Computed values

| compound | case | method | remark | change in s-orbital occupation in the atomic sphere relative to the same atom in the defect-free structure |
|---|---|---|---|---|
| amorphous GaZnO_x (Ga/Zn = 2/1) | Ga atom (with a share of the trapped electrons; neighbours O at 1.87, 1.92 and 1.93 Å; nearest metal Ga at 2.52 Å; 1.55 Å from the defect) at an O vacancy (charge 0; the missing O was bonded to 2 Ga and 1 Zn; nearest metals Ga at 1.5 Å, Ga at 1.6 Å, Zn at 2.4 Å, Zn at 3.1 Å and Ga at 3.2 Å) | r2SCAN meta-GGA | a learned potential made the glass | 0.09 |
| amorphous indium gallium zinc oxide with an atomic ratio of In:Ga:Zn = 2:1:2 | In atom (with a share of the trapped electrons; neighbours O at 2.08, 2.12 and 2.13 Å; nearest metal Ga at 2.65 Å; 2.03 Å from the defect) at an O vacancy holding one H (charge -1; as H on metal; the missing O was bonded to 1 In, 1 Ga and 1 Zn; nearest metals Ga at 1.5 Å, Zn at 1.9 Å, In at 2.0 Å, Zn at 3.4 Å and Zn at 3.7 Å) | r2SCAN meta-GGA | a learned potential made the glass; it may ionize in a larger cell; metals trap two of the electrons, and in HSE06 such forms are almost never as stable as charge +1 | 0.19 |
| amorphous indium gallium zinc oxide with an atomic ratio of In:Ga:Zn = 5:1:3 | In atom (with a share of the trapped electrons; neighbours O at 2.12, 2.14, 2.31 and 2.56 Å; nearest metal In at 2.83 Å; 1.66 Å from the defect) at an O vacancy holding one H (charge -1; as H on metal; the missing O was bonded to 2 In and 2 Zn; nearest metals In at 1.7 Å, In at 2.0 Å, Zn at 2.3 Å, Zn at 2.9 Å and Ga at 3.6 Å) | r2SCAN meta-GGA | a learned potential made the glass; it may ionize in a larger cell; metals trap two of the electrons, and in HSE06 such forms are almost never as stable as charge +1 | 0.15 |
| amorphous InZnO_x (In/Zn = 1/3) | Zn atom (with a share of the trapped electrons; neighbours O at 1.93, 1.95 and 2.08 Å; nearest metal Zn at 2.44 Å; 1.69 Å from the defect) at an O vacancy with one H 3.7 Å away (charge -1; as H on metal; the missing O was bonded to 4 Zn; the metals nearest to the vacant site are Zn at 1.3 Å, Zn at 1.7 Å, Zn at 1.7 Å, Zn at 2.8 Å and In at 3.3 Å) | r2SCAN meta-GGA | a learned potential made the glass; it may ionize in a larger cell; metals trap two of the electrons, and in HSE06 such forms are almost never as stable as charge +1; includes a lasting rearrangement of the glass | 0.08 |
| amorphous InZnO_x (In/Zn = 1/1) | In atom (with a share of the trapped electrons; neighbours O at 2.14, 2.18, 2.25 and 2.38 Å; nearest metal In at 3.00 Å; 1.71 Å from the defect) at an O vacancy with one H 2.2 Å away (charge -1; as H on metal; the missing O was bonded to 2 In and 1 Zn; the metals nearest to the vacant site are Zn at 1.7 Å, In at 1.7 Å, In at 1.9 Å, Zn at 3.1 Å and Zn at 3.5 Å) | r2SCAN meta-GGA | a learned potential made the glass; it may ionize in a larger cell; metals trap two of the electrons, and in HSE06 such forms are almost never as stable as charge +1 | 0.13 |
| amorphous indium gallium zinc oxide with an atomic ratio of In:Ga:Zn = 3:2:1 | Ga atom (with a share of the trapped electrons; neighbours O at 1.88, 1.89 and 1.98 Å; nearest metal Ga at 2.60 Å; 1.68 Å from the defect) at an O vacancy (charge 0; the missing O was bonded to 1 In and 2 Ga; nearest metals Ga at 1.5 Å, Ga at 1.7 Å, In at 2.7 Å, Ga at 3.3 Å and Zn at 3.6 Å) | r2SCAN meta-GGA | a learned potential made the glass | 0.07 |
| amorphous In-Ga oxide (In:Ga = 2:1) | In atom (with a share of the trapped electrons; neighbours O at 2.11, 2.12, 2.24 and 2.39 Å; nearest metal Ga at 2.65 Å; 3.33 Å from the defect) at interstitial H (charge -1; as a hydroxyl; nearest metals In at 2.4 Å, Ga at 2.4 Å, In at 2.6 Å, In at 2.6 Å and In at 3.1 Å) | r2SCAN meta-GGA | a learned potential made the glass; metals trap two of the electrons, and in HSE06 such forms are almost never as stable as charge +1; includes a lasting rearrangement of the glass | 0.11 |
| amorphous In-Zn oxide (In:Zn = 2:1) | Zn atom (with a share of the trapped electrons; neighbours O at 1.94, 2.05 and 2.08 Å; nearest metal Zn at 2.41 Å; 1.74 Å from the defect) at an O vacancy with one H 3.7 Å away (charge -1; as H on metal; the missing O was bonded to 1 In and 2 Zn; the metals nearest to the vacant site are Zn at 1.7 Å, In at 1.8 Å, Zn at 1.8 Å, Zn at 3.0 Å and In at 3.4 Å) | r2SCAN meta-GGA | a learned potential made the glass; it may ionize in a larger cell; metals trap two of the electrons, and in HSE06 such forms are almost never as stable as charge +1 | 0.06 |